When the (010) monoclinic Li2GaAlO4 surface (C2/m, #12) (5.8 Å slab) is calculated with DFT (PBE), the electron affinity is 3.17 eV.

We ran DFT (PBEsol) on aluminum-site silicon (Si_Al) (site 2 of 2) in trigonal GaAl3As4 (P-3m1, #164) (sublattice concentration 1/12) and found that its substitution energy is 0.82 eV.

When the (100) surface of Sc3In2GaN6 (C2/m) (14.5 Å film) is calculated with DFT (PBE), the surface energy per unit area is 1.66 J/m2.

We ran DFT (PBEsol) on tin-site aluminum (Al_Sn) in orthorhombic MgZnSnO4 (Imma, #74) (sublattice concentration 1/4) and found that its cell parameter a is 5.998 Å, its cell length b is 6.042 Å, its cell parameter along the c axis is 8.531 Å, its avg. dopant–NN distance (4 neighbors) is 1.821 Å and its relative change in volume per atom is -3.376 %.

As measured, SiO2 (phase not stated) has an electron affinity of 0.9 eV. We ran r2SCAN meta-GGA on the (001) rutile-type silicon dioxide surface (4.0 Å slab) and found that its electron affinity is 4.47 eV.

When the (110) cubic MnPtSb surface (F-43m, #216) (8.8 Å slab) is calculated with r2SCAN+rVV10 (remark: doubtful: it includes the strain energy of another functional's geometry), the surface energy per unit area is 1.33 J/m2.

We ran DFT (PBEsol) on the (110) orthorhombic FeCo3 surface (Pmmm, #47) (6.0 Å slab) and found that its density of states within about 0.2 eV of the Fermi energy is 0.927 states/eV per atom, its spin polarisation near the Fermi level is -67.08 % and its maximum local spin moment is 2.682 Bohr magnetons.

We ran DFT (PBEsol) on a neutral indium monovacancy (V_In) (site 2 of 3) in orthorhombic In5AlSb6 (Pmm2, #25) (relative to the pure elements, supercell of 24 atoms) (remark: doubtful) and found that its E_form is 2.23 eV.

We ran DFT-LDA on Au substituting for Ag in AgAl (R-3m) (1 in 16) and found that its density of states within about 0.4 eV of the Fermi energy is 0.335 states/eV per atom.

We ran r2SCAN meta-GGA on the (11-20) surface of InGaAlAs3 (P3m1) (4.1 Å film) and found that its calculated electronic band gap is 2.05 eV.

We ran r2SCAN meta-GGA on nitrogen-site sulfur (S_N) (next to 6 Zr) in cubic HfZr3N4 (Pm-3m, #221) (sublattice concentration 1/32) and found that its cell parameter a is 4.593 Å, its avg. dopant–NN distance (6 neighbors) is 2.473 Å and its relative change in volume per atom is 1.563 %.

As measured, Al0.25Ga0.25In0.5P (alloy, F-43m) has a band gap of 2.25 eV (disordered alloy, at direct-indirect crossover composition). When tetragonal AlIn2GaP4 (P-42m, #111) is calculated with HSE06@PBE, the calculated electronic band gap is 2.01 eV.

When the (11-20) surface of In2Ga2AlSb5 (R3m) (6.8 Å film) is calculated with DFT (PBE), the ionization potential (IP) is 4.66 eV.

When the (110) chalcopyrite copper gallium selenide surface (10.0 Å slab) is calculated with DFT (PBE), the ionization potential (IP) is 5.16 eV.

When Cu substituting for Ni in Li4NiHg2Sn (R3m) (1 in 4) is calculated with WC (remark: doubtful: it includes the strain energy of another functional's geometry), the substitution energy is -0.29 eV.

We ran MACE-MPA-0 (machine-learned potential) on a neutral silicon monovacancy (V_Si) in tetragonal tungsten disilicide (I4/mmm, #139) (supercell of 27 atoms, under silicon-rich conditions) and found that its E_form is 1.93 eV.

When a neutral interstitial lithium atom (Li_i) in monoclinic Y2HfTiO7 (Cm, #8) (relative to the pure elements, supercell of 33 atoms) is calculated with MACE-MPA-0 (machine-learned potential), the E_form is -0.69 eV.

We ran HSE06 hybrid DFT on sulfur-site iodine (I_S) (site 1 of 2) in tetragonal Zn5S4Te (I-4m2, #119) (25% I-doped) (remark: doubtful) and found that its net spin magnetisation per cell is 0.111 Bohr magnetons and its maximum local spin moment is 0.028 Bohr magnetons.

As measured, AlN (P63mc) has a formation enthalpy of -76.5 kcal/mol, or -1.66 eV/atom (298 K). We ran MACE-MPA-0+D3(BJ) (machine-learned potential) on AlN (F-43m) and found that its enthalpy of formation is -1.54 eV atom⁻¹.

We ran r2SCAN meta-GGA on orthorhombic Si7P (Amm2, #38) (intermediate pair configuration) and found that its d_min(P–P) is 3.830 Å.

When Ta5NbN6 (P-62m) is calculated with PET-OMat-S (machine-learned potential), the mean atomic volume is 11.6 A^3/atom.

We ran DFT (PBEsol) on Ge substituting for As (site 6 of 6) in In3Ga2AlAs6 (P3m1) (1 in 18) (remark: doubtful) and found that its substitution energy is 1.35 eV.

When monoclinic CoPtAl2 (P2_1, #4) is calculated with DFT (PBEsol), the enthalpy of formation is -0.73 eV atom⁻¹.

We ran DFT (PBE) on the (11-20) rhombohedral Cd2SeTe surface (R3m, #160) (6.8 Å slab) and found that its ionization potential (IP) is 5.45 eV.